DFT results

wurtzite aluminum nitride, Cd-for-Al substitution (CdAl), charge +1, spin 1, about C1 symmetry, nucleus: N with 3 Al at 1.85 to 1.90 Å and 1 Cd at 2.11 Å, 3.47 Å from the atom with the most spin; hybrid DFT (HSE06); principal ¹⁴N hyperfine value (smallest in size): -2.92 MHz; principal ¹⁴N hyperfine value (middle in size): -4.21 MHz; principal ¹⁴N hyperfine value (largest in size): 17.9 MHz; core-polarization part of the isotropic ¹⁴N hyperfine coupling: -7.77 MHz